Computed values

Q: What does GFN1-xTB (tight binding) give for W4S7Se (space group P3m1) (-3% uniaxial strain along [11-20]) (remark: doubtful: it relaxed to a cell whose proportions differ from the given one's by over 8%)?
A: The reciprocal of the direction-averaged inverse hole effective mass is 0.830 m₀, the total energy per atom referenced to zero strain is 10.38 meV/atom and the uniaxial normal stress (compression negative) is -6.697 GPa.

Task: estimate the PBE result for orthorhombic ZrTiSi4 (space group No. 22).
Answer: density of states within about 0.2 eV of the Fermi energy 0.347 states/eV per atom

Task: estimate the PBEsol result for CuSiSb2 (space group P4/mmm).
Answer: computed Eg 0.00 eV

Task: estimate the HSE06@PBE result for Cs2CdSnBr5Cl (space group Amm2) (at 2 GPa).
Answer: computed minimum vertical band gap 1.846 eV

Q: What does GFN1-xTB (tight binding) give for AlB3N4 (space group Pm) (+5.4% shear strain between [100] and [010])?
A: The computed minimum vertical band gap is 0.866 eV.

Q: What does PBE give for Ga6N5P (space group Cm) (+3% biaxial strain in the (001) plane, other dimensions held)?
A: The total energy per atom referenced to zero strain is 23.04 meV/atom and the half-trace of the in-plane stress tensor (compression negative) is 8.887 GPa.

As measured, MnBr2 (CdI2 type, P-3m1) has an ordered moment of 5 μB (for Mn).
Task: estimate the LDA result for monoclinic manganese bromide (MnBr2) (space group No. 12).
Answer: maximum local spin moment 4.332 μ_B

Task: estimate the PBE result for monoclinic HfZr2N3 (space group No. 12).
Answer: cell volume per atom 12.0 Å^3/atom